Simulation summary

Calculations on ordered In2.5Ga0.5F4 (I-4, #82) with r²SCAN yield a mass per unit volume of 4.74 g/cm³.
With r²SCAN, we obtain for the Ni-Pd-Pt-Cu compound NiPdPtCu (P4mm, #99) a mass per unit volume of 13.3 g/cm³.
With r²SCAN, we obtain for discandium carbide (P63/mmc, #194) (remark: elastically unstable) a mass per unit volume of 3.13 g/cm³.
With r2SCAN+U, we obtain for A-site-ordered perovskite CeCu3Fe4O12 a mass per unit volume of 6.12 g/cm³.
Calculations on CoCl2·2H2O (C2/m) with r2SCAN+U+rVV10 yield a mass per unit volume of 2.59 g/cm³. Experimentally, it has a density of 2.477 g/cm³ (298 K).
With r²SCAN, we obtain for Mg3Ag5 (Cmmm) a mass per unit volume of 7.16 g/cm³.
With r²SCAN, we obtain for the Sc-Mg-Ag compound Sc2Mg3Ag (Pmm2, #25) a mass per unit volume of 3.41 g/cm³.
Calculations on the barium yttrium molybdenum oxide Ba3Y2MoO9 (C2/c, #15) with r²SCAN yield a mass per unit volume of 5.96 g/cm³.
With r²SCAN, we obtain for the Pd-Pt-Ag compound Pd3PtAg4 (Immm, #71) a mass per unit volume of 12.2 g/cm³.
Calculations on ErAgS2 (I41md) with r²SCAN yield a mass per unit volume of 6.56 g/cm³.
Calculations on the iridium gallium boride IrGaB (Cmcm, #63) with r²SCAN yield a mass per unit volume of 12 g/cm³.
With r2SCAN+U, we obtain for MnP4O11 (P21/c, #14) a mass per unit volume of 2.68 g/cm³.
Calculations on the cerium nickel phosphide CeNi2P2 (I4/mmm, #139) with r²SCAN yield a mass per unit volume of 7.18 g/cm³.
With r²SCAN, we obtain for the yttrium nickel antimonide Y2NiSb2 (P63/mmc, #194) a mass per unit volume of 6.52 g/cm³.
With r2SCAN+U, we obtain for the barium chromium tin oxide Ba4CrSn3O12 (Im-3m, #229) a mass per unit volume of 7.02 g/cm³.
Calculations on the vanadium gallium antimonide V6GaSb (Pm-3, #200) with r²SCAN yield a mass per unit volume of 7.26 g/cm³.
With r²SCAN, we obtain for the tantalum vanadium carbide TaV5C3 (C2/m, #12) a mass per unit volume of 7.52 g/cm³.
Calculations on Y7C2Bi3 (Cmmm, #65) with r2SCAN+rVV10 yield a mass per unit volume of 7.15 g/cm³.
With r²SCAN, we obtain for Al2GeO5 (Pnnm, #58) a mass per unit volume of 3.79 g/cm³.
Calculations on tetragonal tungstia (P4/ncc, #130) with r²SCAN yield a mass per unit volume of 7.11 g/cm³. When WO3 (monoclinic, P21/c) is measured, the density is 7.2 g/cm³.
With r2SCAN+rVV10, we obtain for potassium triiodomercurate(II) (Pna21, #33) a mass per unit volume of 5.08 g/cm³.
Calculations on the Sc-Ru-Ga compound ScRu2Ga2 (P4/mbm, #127) with r²SCAN (remark: elastically unstable) yield a mass per unit volume of 8.49 g/cm³.
Calculations on Ag2BiGeSe4 (Pmn21) with r2SCAN+rVV10 yield a mass per unit volume of 6.64 g/cm³.
Calculations on the La-Co-In compound La4CoIn (C2/m, #12) with r²SCAN yield a mass per unit volume of 6.72 g/cm³.
Calculations on the neptunium iridium silicide NpIr2Si2 (P4/nmm, #129) with r²SCAN yield a mass per unit volume of 13.3 g/cm³.
With r²SCAN, we obtain for the barium rhodium palladium antimonide BaRhPdSb2 (P4/nmm, #129) a mass per unit volume of 8.24 g/cm³.
With r²SCAN, we obtain for the lanthanum nickel iridium germanide La2NiIr3Ge4 (P-4m2, #115) a mass per unit volume of 10.8 g/cm³.
With r2SCAN+U, we obtain for Ag2FeF8 (P-3m1) (remark: elastically unstable) a mass per unit volume of 4.71 g/cm³.
Calculations on Ir2Ge3 (R-3c) with r²SCAN yield a mass per unit volume of 11.1 g/cm³.
Calculations on the silver indium telluride AgIn3Te4 (P-4m2, #115) with r2SCAN+rVV10 yield a mass per unit volume of 5.36 g/cm³.
Calculations on Mn2O2(CN2) (C2/m, #12) with r²SCAN yield a mass per unit volume of 4.09 g/cm³.
Calculations on Bi3TeSe6 (P21/m) with r2SCAN+rVV10 yield a mass per unit volume of 6.72 g/cm³.